Simulation summary

Crystal & Symmetry & Theory & Remark & Electron effective mass [m0] \\
\hline
Sn2HfS4Se2 & C2/m & LDA & doubtful: the gap is so narrow that the bands may be inverted & 0.75 \\
Ti2FePdSb2 & I-42d & GGA-PBEsol & - & 1.58 \\
Sn4ZrS10 & C2/m & rev-vdW-DF2 & doubtful & 1.33 \\
BiBaSbO4 & C2/m & rev-vdW-DF2 & - & 2.19 \\
Sr2InGa3O8 & R-3m & r2SCAN+D3(BJ)-ATM & - & 0.30 \\
ZnSbI & Cmcm & r2SCAN+D3(BJ) & - & 0.19 \\
GaZnCuS3 & Cm & r²SCAN & - & 0.18 \\
Lu4Sr3O9 & R32 & r²SCAN & - & 0.46 \\
ordered SrTe2.5Se0.5 & Cmm2 & r²SCAN & doubtful & 0.30 \\
AgCdAlTe3 & Cm & GGA-PBEsol & - & 0.08 \\
BiHg2Ba2K2Sb & P-4m2 & GGA-PBEsol & doubtful & 0.19 \\
PdPt3S8 & R-3m & rev-vdW-DF2 & - & 0.35 \\
AlKS2 & C2/c & PBEsol+D3(BJ) & - & 0.33 \\
ordered Cs0.5K0.5NaSe & P4mm & HSE & - & 0.27 \\
ordered Cs0.25Rb0.25K0.5CaSb & I4mm & HSEsol & - & 0.23 \\
Ca2MgAsSb & Cmc21 & AK13 & - & 0.42 \\
Ta2Sr3O8 & R-3m & mBEEF & - & 0.46 \\
BiInRbCsI6 & R3 & GGA-PBEsol & - & 0.18 \\
NbNaK2Se4 & I-42m & LDA & - & 0.78 \\
Cs2GeF2Cl4 & I4/mmm & r²SCAN & - & 0.76 \\
WBa2O3F4 & Cc & GGA-PBEsol & doubtful & 1.86 \\
Ba2CuAsO & P21/m & r²SCAN & doubtful & 0.42 \\
ordered Sn0.5Si2.5N4 & Pm & GGA-PBEsol & - & 0.51 \\
Ga6PAs2Sb3 & Cm & r²SCAN & doubtful: the gap is so narrow that the bands may be inverted & 0.04 \\